r²SCAN gives the (10$\bar{1}$) facet of intermetallic Pd$_5$Pt$_5$In$_2$ [C2/m] a WF of 4.71 eV. r²SCAN gives the (110) facet of hafnium titanium arsenide HfTiAs [I4/mmm] a WF of 3.74 eV. r²SCAN predicts that the (041) facet of intermetallic BaCuZn$_2$ [Cmcm] has a WF of 2.94 eV. r2SCAN+rVV10 gives the (112) facet of niobium rhodium silicide NbRhSi [Pnma] a WF of 4.67 eV. r²SCAN predicts that the (133) facet of titanium tantalum silicide TiTaSi [Fddd] has a WF of 4.16 eV. r²SCAN predicts that the (10$\bar{1}$2) facet of zirconium telluride Zr$_2$Te [P6$_3$/mmc] has a WF of 3.78 eV. r²SCAN predicts that the (001) surface of Ti3Si [P42/n] has a WF of 4.06 eV. GGA-PBEsol predicts that the (20-1) surface of Nd2CoGe2 [C2/m] (no spin) has a WF of 2.58 eV.